* GaP (110) surface, no adsorbates, etch step SOCl2(g) → Cl (on 1 Ga) + SOCl (on 1 P) (SOCl2 breaking its S-Cl bond), 1.25 nm² cell: r2SCAN+rVV10 r(Cl-S) at the TS, bond broken 2.40 Å, ω_imag at the TS, lower bound on its absolute value 66 cm-1